DFT results

According to DFT-PBEsol, a Cu_Si center in Sc5Si3 [P6_3/mcm] (substitution level 1/12) has an electronic density of states near the Fermi level (within about 0.4 eV) of 0.786 states/eV per atom.
According to hybrid DFT (HSE06), an Al_Sn center (6-fold site) in CuCo2Sn2 [Pmma] (25% Al-doped) has an electronic density of states near the Fermi level (within about 0.4 eV) of 0.234 states/eV per atom, a spin polarization near E_F of 4.26 %, a M_tot per cell of 4.594 μB and a max. atomic spin moment m_s of 1.583 μB.
At the hybrid DFT (HSE06) level, an Al_Ga center in GaB4P5 [R3m] (substitution level 1/4) shows an electronic density of states near the Fermi level (within about 0.4 eV) of 0.036 states/eV per atom.
At the hybrid DFT (HSE06) level, a neutral V_Ge center in Nb5Ge [Cmmm] (periodic cell with 24 atoms) shows an electronic density of states near the Fermi level (within about 0.4 eV) of 0.664 states/eV per atom.
At the mBEEF level, a Sb_Sn center in Mo6SnSe8 [R-3] (substitution level 1/4) shows an electronic density of states near the Fermi level (within about 0.4 eV) of 0.434 states/eV per atom.
At the hybrid DFT (HSE06) level, La4AgGa [P4/mcc] shows an electronic density of states near the Fermi level (within about 0.4 eV) of 1.020 states/eV per atom.
According to optB88-vdW, a Bi_Sb center in Ag2SnSbTe4 [P2/m] (substitution level 1/4) has an electronic density of states near the Fermi level (within about 0.4 eV) of 0.336 states/eV per atom.
At the hybrid DFT (HSE06) level, a neutral Ge interstitial in GeSi3C3Sn [P3m1] (48-atom cell) (remark: doubtful: the cells may differ in a second way, such as a distortion that only some of them made, so their differences needn't come from the stated change) shows an electronic density of states near the Fermi level (within about 0.4 eV) of 0.082 states/eV per atom.
At the hybrid DFT (HSE06) level, a Pb_Al center (site 2 of 2) in ordered LaIn0.2Al0.8 [P4/mmm] (substitution level 1/16) shows an electronic density of states near the Fermi level (within about 0.4 eV) of 0.339 states/eV per atom.
At the DFT-PBEsol level, Ti2Rh4Ni2B [I4/mmm] shows an electronic density of states near the Fermi level (within about 0.4 eV) of 0.548 states/eV per atom.
According to DFT (r2SCAN), C substituting for B in Y2Ir4RhB4 [Fmmm] (25% C) (remark: doubtful: the average over energy may be far from the value at the Fermi level itself, and can even change the other way) has an electronic density of states near the Fermi level (within about 0.4 eV) of 0.304 states/eV per atom.
At the r²SCAN+SOC level, a neutral Ca_i center in Ca5Si2Bi [Fmmm] (periodic cell with 32 atoms) (remark: doubtful: the average over energy may be far from the value at the Fermi level itself, and can even change the other way) shows an electronic density of states near the Fermi level (within about 0.4 eV) of 0.397 states/eV per atom.
At the hybrid DFT (HSE06) level, a neutral V_Pd center (site 4 of 4) in Cr2Pd9Sb [P4/mmm] (periodic cell with 24 atoms) shows an electronic density of states near the Fermi level (within about 0.4 eV) of 0.485 states/eV per atom, a spin polarization near E_F of 20.16 %, a M_tot per cell of 14.46 μB and a max. atomic spin moment m_s of 3.675 μB.
According to hybrid DFT (HSE06), La2PdCu3As4 [C222] has an electronic density of states near the Fermi level (within about 0.4 eV) of 0.180 states/eV per atom.
According to r²SCAN+SOC, In substituting for Pd (next to 3 Al and 8 Mg) in Mg4Pd2GaAl [P-6m2] (1 in 8) (remark: doubtful) has an electronic density of states near the Fermi level (within about 0.4 eV) of 0.227 states/eV per atom.
At the r²SCAN+SOC level, a Bi_Pt center in L12 PtCu3 (substitution level 1/8) shows an electronic density of states near the Fermi level (within about 0.4 eV) of 0.318 states/eV per atom.
According to DFT (r2SCAN), a neutral Ag_i center in YAg6Al4 [P-6m2] (periodic cell with 33 atoms) has an electronic density of states near the Fermi level (within about 0.4 eV) of 0.274 states/eV per atom.
At the DFT-PBEsol level, Rh2NiAl3 [P4/mmm] shows an electronic density of states near the Fermi level (within about 0.4 eV) of 0.391 states/eV per atom, a Voigt–Reuss–Hill shear modulus of 86.15 GPa, a Hill Young's modulus E_H of 225.7 GPa, a C11 of 288.2 GPa, a C12 of 139.7 GPa and a C13 of 170.8 GPa.
According to hybrid DFT (HSE06), a Zr_Y center (site 1 of 3) in Y5Ag [P4/mmm] (substitution level 1/20) has an electronic density of states near the Fermi level (within about 0.4 eV) of 1.125 states/eV per atom.
According to DFT (r2SCAN), a Hf_Sc center in ScRhAu2 [P4/mmm] (substitution level 1/8) has an electronic density of states near the Fermi level (within about 0.4 eV) of 0.215 states/eV per atom.
At the hybrid DFT (HSE06) level, Sr2MgAg3Al4 [P-4m2] shows an electronic density of states near the Fermi level (within about 0.4 eV) of 0.446 states/eV per atom.
At the hybrid DFT (HSE06) level, HfZrTi2Si8 [Pmm2] shows an electronic density of states near the Fermi level (within about 0.4 eV) of 0.214 states/eV per atom.
According to DFT (r2SCAN), Rh3Ni [Pm-3m] has an electronic density of states near the Fermi level (within about 0.4 eV) of 1.078 states/eV per atom, a spin polarization near E_F of -23.53 % and a max. atomic spin moment m_s of 0.984 μB.
According to DFT-PBEsol, Ca2Pt6Si3 [P31m] has an electronic density of states near the Fermi level (within about 0.4 eV) of 0.392 states/eV per atom.
According to hybrid DFT (HSE06), a neutral V_Si center in AuCu2SiS4 [I-42m] (periodic cell with 32 atoms) (remark: doubtful: the average over energy may be far from the value at the Fermi level itself, and can even change the other way) has an electronic density of states near the Fermi level (within about 0.4 eV) of 0.440 states/eV per atom.
According to DFT-PBEsol, a neutral Pd-on-Sb antisite in Hf3Zr3PdSb2 [P31m] (27-atom cell) has an electronic density of states near the Fermi level (within about 0.4 eV) of 0.905 states/eV per atom.
At the MS-B86bl level, purple plague (AuAl2) [Fm-3m] shows an electronic density of states near the Fermi level (within about 0.4 eV) of 0.295 states/eV per atom.
At the HSE06+D3(BJ) level, Mo2V2S5Se3 [Pm] shows an electronic density of states near the Fermi level (within about 0.4 eV) of 0.336 states/eV per atom.
At the DFT-PBEsol level, PtNi3Zn4 [Pmmm] shows an electronic density of states near the Fermi level (within about 0.4 eV) of 0.349 states/eV per atom.
According to DFT-PBEsol, a Cd_In center (next to 4 In and 2 Se) in indium(I) selenide [C2/m] (substitution level 1/16) has an electronic density of states near the Fermi level (within about 0.4 eV) of 0.239 states/eV per atom.
At the DFT-PBEsol level, TiCu2Al [Fm-3m] shows an electronic density of states near the Fermi level (within about 0.4 eV) of 0.469 states/eV per atom.
According to r²SCAN+SOC, a neutral Pt vacancy (11-fold site) in Pt4Sn [C2/c] (30-atom cell) has an electronic density of states near the Fermi level (within about 0.4 eV) of 0.593 states/eV per atom.